First-principles data

compound	space group	theory	remark	formation energy [eV/atom]
Ge3 Pd4 Si1	I4mm, #107	r²SCAN	doubtful: it includes the strain energy of another functional's geometry	-0.37
Li1 O6 Rb1 Ta2	Fm-3m, #225	PBE	-	-2.64
AlB2P3	Cmcm	rev-vdW-DF2	-	0.09
Ir1 Si4 Ta2 Zr1	Pm, #6	PET-OMat-S (machine-learned potential)	-	-0.47
Ga1 In5 N6	P3m1, #156	PET-OMAD-S (machine-learned potential)	-	-0.08
Al1 Ga1 In2 P4	Cm, #8	SevenNet-0 (machine-learned potential)	-	-0.35
Sc4In3YN8	Pm	LDA	doubtful: it includes the strain energy of another functional's geometry	-1.43
ThAsTe	P4/nmm	PBEsol	-	-1.19
ZrMoSe4	P2/m	LDA	doubtful: it includes the strain energy of another functional's geometry	-0.81
Cd5 Te8 Zn3	Cm, #8	LAK	doubtful: it includes the strain energy of another functional's geometry	-0.60
Pt2 S3 Se1	P3m1, #156	PBE+D3(BJ)	-	-0.41
Te1 Y1	F-43m, #216	revPBE	-	-0.92